Calculated properties

hydroxylated α-cristobalite SiO2(101) (single silanols, 4.9 OH/nm²), band of the bend of OH bonded to Zr (2 modes per cell) at the reacting site before the step Zr-O-H* + Hf(NMe2)4 → Zr-O-Hf(NMe2)3* + HNMe2 (earlier: ZrCl4 binds at O-H and loses Cl as HCl, then H2O replaces the grafted group's Cl with OH, releasing HCl (three times)), cell covering 1.6 square nanometres / rev-vdW-DF2 (remark: not checked against measurements; less sure, as it couples to atoms that were held) / infrared intensity (per cell, field normal to the surface): 4.2 km/mol
β-Si3N4(10-10) with 4.5 NH2/nm² and 4.5 NH/nm², band of the wag of NH2 bonded to Si (one mode per cell) at the reacting site after the step N-H* + SiMe3(NMe2) → N-SiMe3* + HNMe2, cell covering 1.3 square nanometres / HSE06-D3(BJ) (remark: not checked against measurements; the product may have lower forms; less sure, as it couples to atoms that were held) / infrared intensity (per cell, field normal to the surface): 30 km/mol
otherwise bare Si(001)(2×1) capped by a single Ge layer, band of the bend of GeH bonded to Ge and two Si (2 modes per cell) at the reacting site after the step SiH2* → SiH* + H* (bridging neighbouring atoms of two dimers in one row (Ge and Ge)), cell covering 2.4 square nanometres / GGA-PBEsol (remark: not checked against measurements; the product may have lower forms) / infrared intensity (per cell, field normal to the surface): 0.0 km/mol
(0001)-oriented α-Al2O3 with a bare surface, band of the umbrella of CH3 bonded to N (3 modes per cell) at the reacting site after the step SiMe2(NMe2)2 → SiMe2(NMe2)* + NMe2*, cell covering 1.4 square nanometres / GGA-PBEsol (remark: not checked against measurements; other bonds also changed, which the equation doesn't show; the product may have lower forms; rough, from few k-points) / infrared intensity (per cell, summed over both in-plane directions): 11 km/mol
aminated monoclinic HfO2(001) with 3.8 bridging NH2 and 3.8 bridging OH per nm², band of the bend of OH bonded to two Hf (the lower in wavenumber of 2 such; one mode per cell) at the reacting site before the step N-H* + SiMe3(NMe2) → N-SiMe3* + HNMe2, cell covering 1.1 square nanometres / GGA-PBEsol (remark: not checked against measurements; rough, from few k-points) / infrared intensity (per cell, summed over both in-plane directions): 83 km/mol
a-InGaZnO4 (6.9 OH/nm²), band of the O-H stretch of hydrogen-bonded OH bonded to Ga and In (one mode per cell) at the reacting site before the step O-H* + O-MoO2Cl* → (O)2MoO2* + HCl (earlier: MoO2Cl2 binds at O-H and loses Cl as HCl), cell covering 1.2 square nanometres / GGA-PBEsol (remark: not checked against measurements; one small patch, and a learned potential made the glass; rough, from few k-points) / infrared intensity (per cell, summed over both in-plane directions): 2100 km/mol
clean Mo(110) surface, band of the antisymmetric deformation of CH3 bonded to In and Mo (the higher in wavenumber of 2 such; one mode per cell) at the reacting site after the step InMe3 → InMe2* + Me*, cell covering 1.1 square nanometres / rev-vdW-DF2 (remark: not checked against measurements; the product may have lower forms) / infrared intensity (per cell, field normal to the surface): 3.2 km/mol
bare Si0.5Ge0.5(001)-2×1, band of the bend of SiH bonded to two Ge and Si (the lower in wavenumber of 2 such; one mode per cell) at the reacting site after the step BH3(g) → BH2* + H* (at the two atoms of one dimer (bare Si and bare Si)), cell covering 2.5 square nanometres / rev-vdW-DF2 (remark: not checked against measurements; the product may have lower forms) / infrared intensity (per cell, field normal to the surface): 0.2 km/mol
clean Ru(0001) surface, band of the C-C stretch of CH3 bonded to C (the lower in wavenumber of 2 such; one mode per cell) at the reacting site after the step AlMe2(OiPr) → AlMe(OiPr)* + Me*, cell covering 1.0 square nanometres / rev-vdW-DF2 (remark: not checked against measurements; the product may have lower forms) / infrared intensity (per cell, field normal to the surface): 4.8 km/mol